Computed values

| Crystal | Case | Functional | Remark | log10 θeq of the intact molecule at 250 °C, neglecting reactions |
|---|---|---|---|---|
| methylated amorphous SiO2 (a model of SiOCH), with 2.8 Si-CH3 and 1.4 OH per nm² | HCOOH adsorbed, 1.45 nm² cell, gas at 10 Pa | transition-state theory on HSE06-D3(BJ)//r2SCAN+rVV10 | not checked against measurements; one patch of a glass that a learned potential made; the slab may have a lower form | -5.7 |